GGA-PBEsol run on otherwise hydrogen-terminated Si(110) surface, band of the Si-H stretch of SiH3 bonded to Ge (2 modes per cell) at the reacting site after the step Si2H6(g) → SiH3* + SiH3* (at two bonded surface atoms (bare Ge and bare Ge)), 1.3 nm² per periodic cell (remark: not checked against measurements; the product may have lower forms) finished: infrared band strength per cell for out-of-plane polarisation = 0.3 km/mol
r²SCAN+rVV10 run on amorphous SiO2 with 4.1 OH/nm², band of the rock of CH2 bonded to C and N (mixed with the rock of CH3 bonded to C; rock of CH3 bonded to N; the higher in wavenumber of 2 such; 2 modes per cell) at the reacting site before the step O-H* + O-Hf(NEtMe)3* → (O)2Hf(NEtMe)2* + HNEtMe (earlier: Hf(NEtMe)4 binds at O-H and loses NEtMe as HNEtMe), 1.5 nm² per periodic cell (remark: not checked against measurements; one small patch, and a learned potential made the glass) finished: infrared band strength per cell for out-of-plane polarisation = 9.4 km/mol
GGA-PBEsol run on (0001)-oriented β-Si3N4 with 6.0 NH2 and 6.0 NH surface species per nm², band of the bend of NH bonded to two Si (mixed with the wag of NH2 bonded to Si; the lower in wavenumber of 2 such; 9 modes per cell), 1.5 nm² per periodic cell (remark: not checked against measurements) finished: infrared band strength per cell for out-of-plane polarisation = 55 km/mol